Compound & Symmetry & Case & experimental value & Method & Computed band gap [eV] \\
\hline
F6 Pd1 Rb2 & Fm$\bar{3}$m & (001)-plane biaxial strain: -2% & - & PBEsol+SOC & 2.11 \\
Mo1 Os1 Ta2 & Fm$\bar{3}$m & (001)-plane biaxial strain: +1.5% & - & PBEsol & 0.00 \\
Bi2 Br1 Cl4 I1 & - & two-dimensional structure, isotropic in-plane strain of +1% & - & GLLB-SC & 5.08 \\
N5 Ta3 & Imm2 & (001)-plane biaxial strain: +1.5% & - & HSE06@PBE & 2.60 \\
Pb1 Se1 & - & two-dimensional structure & - & HSE06@PBE & 1.59 \\
TiCrCSi & R3m & -3% uniaxial strain along [0001] & - & rSCAN & 0.00 \\
Ba2 O6 Sn1 Ti1 & I4/mmm & lattice parameters set to Pb$_{2}$SnTiO$_{6}$ values & - & rSCAN & 3.51 \\
ScInGa2O6 & P-3m1 & -2% biaxial strain in the (0001) plane & - & HSE06 & 4.05 \\
Mg1 O6 Zn5 & Cm & (001)-plane biaxial strain: -0.8% & - & PBE & 1.07 \\
InAl3O6 & R32 & -1% biaxial strain in the (0001) plane & - & PBE+D3 & 3.87 \\
Cd2SSe & P-4m2 & - & - & GW (G₀W₀@LDA) & 1.44 \\
Ga1 Zn3 & Immm & ε$_{biax}$ = +2% in the (001) plane, all other strains zero & - & LDA & 0.00 \\
Cd1 Pt1 Se1 Te1 & P4/mmm & lattice parameters set to PtGeSeTe values & - & LDA & 0.00 \\
Al1 Ga1 In1 N3 & Cc & [010] axis strained by +1.6%, remaining dimensions unchanged & - & PBE0 & 3.30 \\
S & R$\bar{3}$m & - & S (Fddd): band gap = 2.6 eV (300 K) & HSEsol & 0.00 \\
O6 Sn1 Sr1 Zr2 & P4/mmm & - & - & PBE0@PBE & 4.89 \\